Computed values

Compound; System; Method; Remark; Isotropic ²⁷Al hyperfine coupling a [MHz]; Axial ²⁷Al hyperfine coupling b (A∥ = a + 2b) [MHz]
AlN (aluminium nitride); Cd on the Al site, charge 0, spin 1/2, about C3v symmetry, nucleus: Al with 4 N at 1.89 to 1.90 Å, 2.8 Å from the atom with the most spin; DD-PBE0 on HSE06 geometries; the isotropic part lacks core polarization; 5.48; 0.34